Computed values

monoclinic Y2Be2ZrO7 [C2/c, monoclinic], (10-2) surface; r²SCAN; surface energy per unit area: 1.0 J m⁻²
triclinic Nb2SiO5 [P-1, triclinic]; r²SCAN; magnetization M: 0.0 Bohr magnetons per atom
monoclinic Ti2VMoTe5 [C2/m, monoclinic]; r2SCAN+rVV10; mean atomic volume: 24 Å³ per atom
SnGeSiS6 [P1], no spin; r2SCAN+rVV10; density ρ: 3.30 g/cm³; cohesive energy Ec: 3.90 eV/atom
CuIr2O5 [Pmma]; r²SCAN; largest site-resolved magnetic moment: 0.38 Bohr magnetons; magnetization: 0.02 T; unsigned degree of spin polarisation at EF: 14 %
cubic Sr21Bi8Br18 [Fm-3m, cubic]; HSEsol; mean atomic volume: 40 Å³ per atom
CuFeVO5 [Pnma]; r²SCAN; density ρ: 4.31 g/cm³; E_hull (compound itself excluded from the hull): 16 meV/atom; cohesive energy Ec: 5.24 eV/atom
triclinic Cu2NiO3 [P-1, triclinic]; r2SCAN+U; density ρ: 6.49 g/cm³; E_hull (compound itself excluded from the hull): 32 meV/atom
LuSc3O6 [Pcca]; r²SCAN; formation energy per atom: -3.8 eV/atom
monoclinic Zn7FeScO10 [Pm, monoclinic]; r2SCAN+U; largest site-resolved magnetic moment: 3.79 Bohr magnetons; magnetization: 0.00 T; energetic preference for ferromagnetism over the lowest-lying alternative ordering: -141 meV per magnetic atom
orthorhombic Ni3InP5 [Pmn2_1, orthorhombic]; r2SCAN+rVV10; density ρ: 5.68 g/cm³; E_hull (compound itself excluded from the hull): 79 meV/atom; cohesive energy Ec: 4.27 eV/atom; electronic DOS g(EF): 0.25 per eV per atom
monoclinic Mn2Au3Si [P2_1, monoclinic]; r²SCAN; calculated E_gap: 0.0 eV
YAlAs2 [P3m1]; r2SCAN+rVV10; density ρ: 4.67 g/cm³; E_hull (compound itself excluded from the hull): 26 meV/atom; cohesive energy Ec: 4.75 eV/atom; electronic DOS g(EF): 0.08 per eV per atom
cubic MoMn [Fd-3m, cubic], (331) surface; r²SCAN; work function Φ: 3.8 eV
1T-NiTe2; r2SCAN+rVV10; density ρ: 7.68 g/cm³; E_hull (compound itself excluded from the hull): -22 meV/atom; cohesive energy Ec: 3.55 eV/atom; electronic DOS g(EF): 0.52 per eV per atom; vs measured: density 7.73 g/cm³ (CdI2 type)
monoclinic MgV3O8 [P2_1/c, monoclinic]; r2SCAN+U; G-modulus: 46 GPa; modulus of elasticity in tension: 120 GPa
LaYMgO4 [Pnma]; r2SCAN+rVV10; density ρ: 4.88 g/cm³; E_hull (compound itself excluded from the hull): 81 meV/atom; cohesive energy Ec: 6.63 eV/atom
tetragonal BaIrGa [P4/nmm, tetragonal]; r2SCAN+rVV10; mean atomic volume: 26 Å³ per atom
orthorhombic Tb2FeNiSi2 [Pmn2_1, orthorhombic]; r²SCAN; density ρ: 7.74 g/cm³; E_hull (compound itself excluded from the hull): 44 meV/atom; electronic DOS g(EF): 0.47 per eV per atom
monoclinic La2Mg3N4 [P2_1/m, monoclinic]; r²SCAN; calculated minimum direct band gap: 2.06 eV
TiGeO2 [Cmmm]; r2SCAN+U (remark: the magnetic order is undecided); largest site-resolved magnetic moment: 0.19 Bohr magnetons; magnetization: 0.01 T; unsigned degree of spin polarisation at EF: 13 %
triclinic ScPS4 [P-1, triclinic], no spin; r2SCAN+rVV10; density ρ: 2.45 g/cm³; cohesive energy Ec: 4.42 eV/atom
monoclinic Ga5Si [C2/m, monoclinic]; r²SCAN; calculated E_gap: 0.0 eV
monoclinic MoRh8 [C2/m, monoclinic]; r²SCAN; magnetization M: 0.0 Bohr magnetons per atom